Simulation summary

Task: estimate the AM05 result for CaAuAs [P63mc].
Answer: volume per atom 21.8 Å³ per atom